Calculations on tetragonal BaAgCuSb2 (No. 129) with HSE06 yield a N(E) within ~0.4 eV of E_F of 0.284 states/eV per atom.
Calculations on trigonal Ta5W2CN6 (No. 156) with BLYP yield a N(E) within ~0.4 eV of E_F of 0.308 states/eV per atom.
Calculations on cubic WCr3 (No. 225) with PBEsol (remark: doubtful) yield a N(E) within ~0.4 eV of E_F of 0.796 states/eV per atom.
Calculations on cubic ZrPtZn2 (No. 216) with r²SCAN yield a N(E) within ~0.4 eV of E_F of 0.372 states/eV per atom.
With MS-B86bl, we obtain for substitutional Pt on the Pd site (Pt_Pd) in orthorhombic NbPdSi (No. 62) (1 out of 8) a N(E) within ~0.4 eV of E_F of 0.541 states/eV per atom.
With r2SCAN+D3(BJ), we obtain for TaW3S7Se (Pm) a N(E) within ~0.4 eV of E_F of 0.247 states/eV per atom.
With r²SCAN, we obtain for neutral antisite Hf on the W sublattice (Hf_W) (site 1 of 6) in orthorhombic HfTiW14 (No. 65) (calculated in a cell of 32 atoms) a N(E) within ~0.4 eV of E_F of 0.523 states/eV per atom.
With r²SCAN, we obtain for substitutional Co on the Pd site (Co_Pd) in tetragonal MgTiPdIn (No. 99) (Co doping level: 25%) a N(E) within ~0.4 eV of E_F of 0.605 states/eV per atom.
Calculations on substitutional Ir on the Pt site (Ir_Pt) (11-fold site) in tetragonal Pt5SnP (No. 123) (1 out of 20) with PBEsol yield a N(E) within ~0.4 eV of E_F of 0.329 states/eV per atom.
Calculations on rhombohedral Sc2BiS (No. 166) with r2SCAN-L yield a N(E) within ~0.4 eV of E_F of 0.524 states/eV per atom.
Calculations on Zr10Ta2AsN11 (P1) with HSE06 yield a N(E) within ~0.4 eV of E_F of 0.275 states/eV per atom.
Calculations on a neutral vacant Ru site (Va_Ru) in orthorhombic NbRuRhPt (No. 47) (calculated in a cell of 32 atoms) with r²SCAN yield a N(E) within ~0.4 eV of E_F of 0.572 states/eV per atom.
With PBEsol, we obtain for a neutral vacant Sr site (Va_Sr) in tetragonal SrAgO2 (No. 123) (calculated in a cell of 32 atoms) a N(E) within ~0.4 eV of E_F of 0.312 states/eV per atom.
With HSE06, we obtain for substitutional Mg on the Mo site (Mg_Mo) in rhombohedral MoAl5 (No. 167) (1 out of 8) a N(E) within ~0.4 eV of E_F of 0.245 states/eV per atom.
Calculations on substitutional vanadium on the Ti site in tetragonal Ti2Pt9In (No. 123) (1 out of 4) with PBEsol yield a N(E) within ~0.4 eV of E_F of 0.539 states/eV per atom, a spin polarisation near the Fermi level of 19.77 % and a maximum site-projected spin moment of 0.812 μ_B.
Calculations on substitutional W on the Ba site (W_Ba) in EuGe2-type BaSi2 (1 out of 9) with PBEsol yield a N(E) within ~0.4 eV of E_F of 0.467 states/eV per atom.
With vdW-DF2, we obtain for neutral antisite Ta on the Zn sublattice (Ta_Zn) in tetragonal Ta2MoZn (No. 123) (calculated in a cell of 32 atoms) a N(E) within ~0.4 eV of E_F of 0.569 states/eV per atom.
With optB88-vdW, we obtain for Pt5InGe (P4/mmm) a N(E) within ~0.4 eV of E_F of 0.469 states/eV per atom.
With HSE06, we obtain for substitutional Au on the Pt site (Au_Pt) in tetragonal Pt2Ag (No. 139) (1 out of 18) a N(E) within ~0.4 eV of E_F of 0.688 states/eV per atom.
Calculations on a neutral vacant Sc site (Va_Sc) in trigonal Ba3Sc2NbO9 (No. 164) (calculated in a cell of 30 atoms) with PBEsol yield a N(E) within ~0.4 eV of E_F of 0.877 states/eV per atom.
Calculations on a neutral Hf vacancy (11-fold site) in Hf6SiBi2 (P31m) (27-atom cell) with vdW-DF-C09 yield a N(E) within ~0.4 eV of E_F of 0.468 states/eV per atom.
With PBEsol, we obtain for tetragonal Ba2Pt2InPbGe4 (No. 99) a N(E) within ~0.4 eV of E_F of 0.355 states/eV per atom.
With AM05, we obtain for neutral antisite Pd on the Sb sublattice (Pd_Sb) (site 2 of 3) in tetragonal Sr2CaPd3Sb4 (No. 115) (calculated in a cell of 30 atoms) a N(E) within ~0.4 eV of E_F of 0.459 states/eV per atom.
With LDA, we obtain for tetragonal Mg4Cu5Zn (No. 123) a N(E) within ~0.4 eV of E_F of 0.270 states/eV per atom.
Calculations on substitutional Ni on the Pt site (Ni_Pt) (site 2 of 5) in tetragonal VPt12Zn3 (No. 123) (Ni doping level: 8.33%) with PBEsol yield a N(E) within ~0.4 eV of E_F of 0.836 states/eV per atom.
Calculations on substitutional Rh on the vanadium site (Rh_V) in tetragonal rutile VO2 (1 out of 8) with r2SCAN-L yield a N(E) within ~0.4 eV of E_F of 0.409 states/eV per atom, a spin polarisation near the Fermi level of 88.77 %, a net spin magnetization integrated over the cell of 5.99 μ_B and a maximum site-projected spin moment of 1.148 μ_B.
With OFR2, we obtain for monoclinic Sr3MgAg8 (No. 8) a N(E) within ~0.4 eV of E_F of 0.502 states/eV per atom.
Calculations on a neutral vacant vanadium site (Va_V) in cubic K2VBr6 (No. 225) (calculated in a cell of 36 atoms) with LDA yield a N(E) within ~0.4 eV of E_F of 0.927 states/eV per atom, a spin polarisation near the Fermi level of 21.75 %, a net spin magnetization integrated over the cell of 2.018 μ_B and a maximum site-projected spin moment of 0.532 μ_B.
Calculations on a neutral vacant Nb site (Va_Nb) (site 2 of 3) in rhombohedral Nb3WVC5 (No. 160) (calculated in a cell of 40 atoms) with HSE06 yield a N(E) within ~0.4 eV of E_F of 0.308 states/eV per atom.
With r2SCAN+SOC, we obtain for triclinic Sn8Si7C (No. 1) a N(E) within ~0.4 eV of E_F of 0.120 states/eV per atom.
With rVV10, we obtain for monoclinic HfW2Sn (No. 11) a N(E) within ~0.4 eV of E_F of 0.538 states/eV per atom.
With HISS, we obtain for trigonal Ba3ScZr2O9 (No. 164) a N(E) within ~0.4 eV of E_F of 0.444 states/eV per atom.